Simulation summary

PET-OMat-S+D3(BJ) (machine-learned potential) predicts that SrBa3O4 (space group Pm-3m) (+0.75% [110]/[001] shear strain) has an elastic strain energy of 0.148 meV atom⁻¹ and a shear stress of 0.284 GPa.
PBEsol predicts that Cu3AgO2 (space group Cmce) (+1% strain applied along the [100] axis) has an elastic strain energy of 0.112 meV atom⁻¹ and an applied uniaxial stress (σ > 0 for tension) of 0.295 GPa.
PBEsol predicts that corundum-type Ga2O3 (+1.2% strain applied along the [11-20] axis) has an elastic strain energy of 1.029 meV atom⁻¹ and an applied uniaxial stress (σ > 0 for tension) of 3.518 GPa.
r²SCAN+D3(BJ) gives Zr2HfS3Se3 (space group P3m1) (-1.5% strain applied along the [11-20] axis) an elastic strain energy of 2.260 meV atom⁻¹ and an applied uniaxial stress (σ > 0 for tension) of -1.973 GPa.
PBEsol gives Cu4Cl3Br (space group P3m1) (-1.2% uniaxial strain along [1-100]) an elastic strain energy of 0.332 meV atom⁻¹.
PBEsol gives defect chalcopyrite Al2HgSe4 (+3% biaxial strain parallel to (110)) an elastic strain energy of 10.21 meV atom⁻¹ and a mean biaxial stress (tension positive) of 2.116 GPa.
PET-MAD-S 1.6 (machine-learned potential) gives ZnCdTe2 (space group P3m1) (+0.75% strain applied along the [11-20] axis) an elastic strain energy of 0.213 meV atom⁻¹ and an applied uniaxial stress (σ > 0 for tension) of 0.303 GPa.
PET-MAD-S 1.6 (machine-learned potential) predicts that CuCaP (space group P63/mmc) (+1.5% equibiaxial strain in (0001), other strain components zero) has an elastic strain energy of 5.629 meV atom⁻¹ and a mean biaxial stress (tension positive) of 3.181 GPa.
PBE predicts that AlInO3 (space group R3c) (+3% biaxial strain parallel to (0001)) has an elastic strain energy of 23.90 meV atom⁻¹ and a mean biaxial stress (tension positive) of 11.91 GPa.
PBE predicts that Nb6AsP5 (space group Cm) (+2% strain applied along the [001] axis) has an elastic strain energy of 4.374 meV atom⁻¹ and an applied uniaxial stress (σ > 0 for tension) of 4.383 GPa.
PBEsol gives GaLaSrO4 (space group I4mm) (-1% biaxial strain parallel to (100)) an elastic strain energy of 2.586 meV atom⁻¹ and a mean biaxial stress (tension positive) of -2.984 GPa.
PET-OMat-S (machine-learned potential) predicts that MoNb2TiN4 (space group P-3m1) (-1.5% equibiaxial strain in (0001), other strain components zero) has an elastic strain energy of 10.55 meV atom⁻¹ and a mean biaxial stress (tension positive) of -11.10 GPa.